Simulation summary

Within r2SCAN, Y2FeRu3As2P2 in C2 is found to have an average bond length from Ru to its 4 closest atoms of 2.365 Å and an average bond length from Fe to its 4 closest atoms of 2.294 Å.
Zr4Ru3PtGe4 in No. 6 was studied in r2SCAN, where its average bond length from Ru to its 4 closest atoms equals 2.502 Å and its average bond length from Pt to its 4 closest atoms equals 2.566 Å.